r2SCAN+U run on LiCo(SO4)(OH) (No. 14) finished: V_zz at the S nucleus = 1.17 ×10²¹ V/m², EFG asymmetry (S) = 0.67, absolute value of the nuclear quadrupole coupling constant of sulfur = 1.97 MHz, highest-frequency S NQR line = 1.06 MHz
r2SCAN meta-GGA run on CrCo4Al5 (No. 123) finished: average Bader charge of Cr = -0.15 e, average Bader charge of Co = -2.12 e, average Bader charge of Al = 1.73 e
r2SCAN+rVV10 run on Y3InO (No. 40) finished: average Bader charge of Y = 1.37 e, average Bader charge of In = -2.43 e, average Bader charge of O = -1.47 e
r2SCAN meta-GGA run on Y4NSe2S (No. 10) finished: average volume per atom = 20.9 Å^3/atom
r2SCAN+U run on MnMoO3(SeO3)·H2O (No. 2) finished: electron effective mass at 8° from [110] = 2.8 mₑ, electron effective mass at 12° from [1−10] = 8.6 mₑ, electron m* at 4° relative to the c axis = 35 mₑ
r2SCAN meta-GGA run on CaAl2O(BO3)2 (No. 155) finished: B/G ratio = 2.91, speed of sound (longitudinal) = 7.82 km/s, v_t = 3.80 km/s, average sound velocity = 4.27 km/s, Debye temperature = 539 K, κ_min = 1.5 W m⁻¹ K⁻¹
r2SCAN+rVV10 run on K2Pu2HfTe6 (No. 12) finished: tellurium 5s occupation number per atom = 1.7, occupied Te 5s band center relative to the valence band maximum = -10.59 eV, tellurium 5p occupation number per atom = 4.6, occupied Te 5p band center relative to the valence band maximum = -2.16 eV
r2SCAN meta-GGA run on LaFeSiN (No. 129) finished: density of states at the Fermi energy = 0.26 per eV per atom